compound  space group  case  method  remark  result  experimental value
LiCu2Si  Fm-3m  at 5 GPa  DFT (LDA)  -  D(E) averaged from about 0.2 eV below to about 0.2 eV above EF 0.207 states/eV per atom; mean Fermi speed 11.10 10⁵ m/s  -
SiC  C2/m  -1.2% uniaxial strain along [100]  DFT-HSE06  -  computed electronic band gap 0.94 eV  unstrained SiC (6H, P63mc): band gap 2.86 eV (300 K)
trigonal AsMg2SbSr  No. 156  in the CaMg2AsSb lattice  vdW-DF  -  computed smallest direct gap 1.206 eV  -
orthorhombic PbSSeSn  No. 25  -  AM05  -  computed electronic band gap 0.00 eV  -
rhombohedral AuLa2  No. 166  -  LDA (VWN)  -  D(E) averaged from about 0.2 eV below to about 0.2 eV above EF 1.617 states/eV per atom; mean Fermi speed 2.447 10⁵ m/s  -
tetragonal ordered RuGa0.5Al0.5  No. 123  -  MACE-MPA-0 (machine-learned potential)  -  Hill shear modulus 105.7 GPa; Young's modulus E in the Hill approximation 268.0 GPa; elastic tensor component C11 335.2 GPa; elastic tensor component C12 122.8 GPa; elastic tensor component C13 119.2 GPa; elastic tensor component C33 338.3 GPa  -
trigonal AlBiHRb  No. 156  -  DFT-r2SCAN  -  computed electronic band gap 1.01 eV  -
orthorhombic ordered Sr0.5Ca0.5Al2PtPb  No. 38  -  DFT-PBEsol  -  vL (polycrystal) 3.832 km/s; shear sound speed (polycrystalline) 2.005 km/s; Debye temperature (elastic) 238.1 K  -
hexagonal Rh3Ru  No. 187  -  BEEF-vdW  -  volume per atom 14.2 Å³ per atom  -
Ge3Pb3C2  Cm  -  HSE03+SOC  -  computed electronic band gap 0.00 eV  -
cubic CoInMn2  No. 216  ε_biax = -0.5% in the (111) plane  DFT-r2SCAN  not the ground state  computed electronic band gap 0.00 eV  -
TaNb6Pd  I4/mmm  -  DFT-r2SCAN  -  D(E) averaged from about 0.2 eV below to about 0.2 eV above EF 0.774 states/eV per atom  -